| Compound | Space group | System | Method | Remark | Substitution energy [eV] |
|---|---|---|---|---|---|
| HfZrAs2 | P-6m2, #187 | arsenic-site antimony (SbAs) (next to 6 Zr), 1 of 16 replaced | MACE-MPA-0 (machine-learned potential) | - | 0.9 |
| Zn2STe | R3m, #160 | sulfur-site phosphorus (PS), 1 of 7 replaced | DFT-LDA | doubtful: it includes the strain energy of another functional's geometry | 1.4 |
| Bi2Sb4Te9 | P-1, #2 | tellurium-site iodine (ITe) (site 3 of 5), 1 of 18 replaced | PBE+D3(BJ) | - | -0.2 |
| HfSeTe | P3m1 | P substituting for Se, 1 in 9 | PBE+D3(BJ) | - | 1.2 |
| InGa2N3 | Cm, #8 | indium-site cadmium (CdIn) (site 1 of 2), 1 of 4 replaced | DFT (r2SCAN) | doubtful: it includes the strain energy of another functional's geometry | 2.3 |
| Zr2Si | I4/mcm | Al substituting for Si, 1 in 8 | DFT (PBE) | doubtful: it includes the strain energy of another functional's geometry | 1.3 |
| Au2P3 | C2/m | As substituting for P (3-fold site), 1 in 18 | DFT (r2SCAN) | - | 0.1 |
| Se | Pm-3m | S substituting for Se, 1 in 64 | DFT (r2SCAN) | doubtful | 0.7 |
| InGa2AlO6 | R3, #146 | aluminum-site germanium (GeAl), 1 of 4 replaced | DFT (PBEsol) | - | 4.8 |
| TaMoN | P4/nmm, #129 | nitrogen-site carbon (CN), 1 of 8 replaced | DFT (PBEsol) | doubtful: it includes the strain energy of another functional's geometry | 1.6 |
| Ge7Si | Amm2, #38 | silicon-site boron (BSi), 1 of 4 replaced | PET-MAD-S 1.6 (machine-learned potential) | - | 0.7 |
| LiYCu4 | F-43m, #216 | copper-site silver (AgCu), 1 of 16 replaced | vdW-DF | doubtful: it includes the strain energy of another functional's geometry | 0.3 |